Calculated properties

[DFT (PBEsol)] (11-20) Ru2N surface (space group R-3m), 5.4-Å-thick slab: density of states within about 0.2 eV of the Fermi level = 0.782 states/eV per atom
[DFT (PBEsol)] (001) HfTi2V2N5 surface (space group Immm), 22.4-Å-thick slab: density of states within about 0.2 eV of the Fermi level = 0.633 states/eV per atom
[revPBE] Mn2B (space group I4/mcm), (101) surface, 8.0 Å film (remark: doubtful): density of states within about 0.2 eV of the Fermi level = 1.232 states/eV per atom
[DFT (PBEsol)] elemental rhodium, (311) thin film, ca. 11 Å thick, outermost rhodium exchanged for platinum: density of states within about 0.2 eV of the Fermi level = 1.358 states/eV per atom